Calculated properties

Calculations on a Zn atom (bonded to 4 O; 3.39 Å from the defect) at interstitial H (charge +1; as a hydroxyl; nearest metals Zn at 2.3 Å, Zn at 2.5 Å, Zn at 2.5 Å, Zn at 2.5 Å and In at 2.6 Å) in amorphous In-Zn-O with In:Zn = 1:3 with DFT (r2SCAN) (remark: such values missed their lab check; a learned potential made the glass) yield a C_Q (e²qQ/h) of ⁶⁷Zn of 14.9 MHz and a ηQ of 0.35.
Calculations on a Zn atom (with a share of the trapped electrons; neighbours O at 1.95, 1.96 and 2.01 Å; nearest metal In at 2.65 Å; 2.09 Å from the defect) at an O vacancy (charge 0; the missing O was bonded to 2 In and 2 Zn; nearest metals In at 1.7 Å, Zn at 2.1 Å, Zn at 2.4 Å, In at 2.6 Å and Zn at 3.2 Å) in amorphous In-Zn-O with In:Zn = 1:2 with HSE06 on r2SCAN geometries (remark: such values missed their lab check; a learned potential made the glass; it may ionize in a larger cell) yield a C_Q (e²qQ/h) of ⁶⁷Zn of -14.0 MHz and a ηQ of 0.12.
Calculations on a Zn atom (bonded to 4 O; 3.95 Å from the defect) at an O vacancy (charge 0; the missing O was bonded to 1 Ga and 3 Zn; nearest metals Zn at 1.4 Å, Zn at 1.8 Å, Zn at 1.9 Å, Ga at 3.0 Å and Zn at 3.4 Å) in amorphous Ga-Zn-O with Ga:Zn = 1:5 with DFT (r2SCAN) (remark: such values missed their lab check; a learned potential made the glass; includes a lasting rearrangement of the glass) yield a C_Q (e²qQ/h) of ⁶⁷Zn of 31.1 MHz and a ηQ of 0.21.
Calculations on a Zn atom (bonded to 4 O; 3.71 Å from the defect) at an O vacancy with one H 4.0 Å away (charge -1; as H on metal; the missing O was bonded to 1 Ga and 2 Zn; the metals nearest to the vacant site are Zn at 1.4 Å, Zn at 1.7 Å, Ga at 2.1 Å, Ga at 3.1 Å and Zn at 3.2 Å) in amorphous Ga-Zn oxide (Ga:Zn = 1:2) with HSE06 on r2SCAN geometries (remark: such values missed their lab check; a learned potential made the glass; metals trap two of the electrons, and in HSE06 such forms are almost never as stable as charge +1) yield a C_Q (e²qQ/h) of ⁶⁷Zn of 44.6 MHz.
Calculations on a Zn atom (bonded to 4 O; 3.23 Å from the defect) at an O vacancy holding one H (charge -1; as H on metal; the missing O was bonded to 1 In and 3 Zn; nearest metals Zn at 1.6 Å, Zn at 1.9 Å, In at 2.1 Å, Zn at 2.5 Å and Zn at 3.1 Å) in amorphous In-Zn-O with In:Zn = 1:5 with DFT (r2SCAN) (remark: such values missed their lab check; a learned potential made the glass; it may ionize in a larger cell; metals trap two of the electrons, and in HSE06 such forms are almost never as stable as charge +1) yield a C_Q (e²qQ/h) of ⁶⁷Zn of -15.8 MHz and a ηQ of 0.65.
Calculations on a Zn atom (bonded to 4 O at 1.87 to 2.04 Å) (the higher in coupling of 2 such) in a-In–Ga–Zn–O with cation ratio In:Ga:Zn = 2:1:3 (quenched, defect-free, sample ID 7) with HSE06 on r2SCAN geometries (remark: such values missed their lab check; a learned potential made the glass) yield a C_Q (e²qQ/h) of ⁶⁷Zn of 20.8 MHz.